Calculated properties

[HISS] YMn3In9 (C2/m): magnetic moment = 0.9 μ_B/atom
[PBEsol] ordered Sc0.75In0.25N (Pm-3m): lattice constant a = 4.524 Å, mass density = 5.483 g/cm³, mean NN distance = 2.262 Å, shortest center-to-vertex distance in the N coordination polyhedron = 2.262 Å, largest N–ligand distance in the first coordination shell = 2.262 Å
[PBEsol] MgBe3Se4 (P-43m), +1.5% biaxial strain in the (001) plane: electron effective mass m* = 0.43 m₀
[MACE-MPA-0 (machine-learned potential)] HgIn2PbI3Cl (P-1), ordered P1 structure with 47% unlike-atom pairs: V/N = 40 Å^3/atom